- C54 TiSi2 (Fddd): PBEsol+DMFT maximum dynamically screened moment of a d shell in the paramagnetic state 0.095 Bohr magnetons, maximum instantaneous local moment of a d shell 1.638 Bohr magnetons
- Sr2ZrMnO6 (#225): PBEsol+DMFT (remark: not the ground state) maximum dynamically screened moment of a d shell in the paramagnetic state 2.937 Bohr magnetons, maximum instantaneous local moment of a d shell 3.140 Bohr magnetons
- PtNiO2, (11-20)-cut slab, thickness t ≈ 7 Å (ordered-cell indices): PBEsol+DMFT (remark: not the ground state) maximum dynamically screened moment of a d shell in the paramagnetic state 1.753 Bohr magnetons, maximum instantaneous local moment of a d shell 1.843 Bohr magnetons
- MnZnF4 (#14), (010)-oriented surface, 7.2 Å thick: PBEsol+DMFT (remark: not the ground state) maximum dynamically screened moment of a d shell in the paramagnetic state 4.921 Bohr magnetons, maximum instantaneous local moment of a d shell 4.928 Bohr magnetons
- tistarite (Ti2O3): PBEsol+DMFT maximum dynamically screened moment of a d shell in the paramagnetic state 0.158 Bohr magnetons, maximum instantaneous local moment of a d shell 1.330 Bohr magnetons, quasi-particle mass in units of the bare band mass 1.358
- Mn3Ru2CoAs3 (Amm2), (010) surface, 16.5 Å film: PBEsol+DMFT maximum dynamically screened moment of a d shell in the paramagnetic state 3.776 Bohr magnetons, maximum instantaneous local moment of a d shell 3.882 Bohr magnetons
- MoCl3Br (Immm): PBEsol+DMFT maximum dynamically screened moment of a d shell in the paramagnetic state 0.646 Bohr magnetons, maximum instantaneous local moment of a d shell 1.788 Bohr magnetons, quasi-particle mass in units of the bare band mass 1.468
- Fe2Co2Ge (#166), (0001)-oriented surface, 8.2 Å thick: PBEsol+DMFT maximum dynamically screened moment of a d shell in the paramagnetic state 2.669 Bohr magnetons, maximum instantaneous local moment of a d shell 2.813 Bohr magnetons
- Sr2CoCuP2 (#187), V_{P}⁰ (next to 3 Cu), simulation box of 24 atoms: PBEsol+DMFT maximum dynamically screened moment of a d shell in the paramagnetic state 0.610 Bohr magnetons, maximum instantaneous local moment of a d shell 1.461 Bohr magnetons
- FeCo2B (#62): PBEsol+DMFT maximum dynamically screened moment of a d shell in the paramagnetic state 1.546 Bohr magnetons, maximum instantaneous local moment of a d shell 2.227 Bohr magnetons, quasi-particle mass in units of the bare band mass 2.462
- CoNiCu2 (#160): PBEsol+DMFT maximum dynamically screened moment of a d shell in the paramagnetic state 0.919 Bohr magnetons, maximum instantaneous local moment of a d shell 1.628 Bohr magnetons, quasi-particle mass in units of the bare band mass 2.264
- Ir2Ni3 (#166), (10-11)-oriented surface, 4.5 Å thick: PBEsol+DMFT maximum dynamically screened moment of a d shell in the paramagnetic state 0.593 Bohr magnetons, maximum instantaneous local moment of a d shell 1.073 Bohr magnetons, quasi-particle mass in units of the bare band mass 1.833